Calculations on Se substituting for S in a sheet of NbS2H (1 in 18) with HSE06 (remark: doubtful) yield an electron affinity of 4.0 eV.
With PBEsol, we obtain for CsCl-type CsH(110) (space group Pm-3m) (film 7.9 angstroms in thickness) (remark: doubtful: the cell, or its vacuum, may be too small for this result) an electron affinity of 0.7 eV.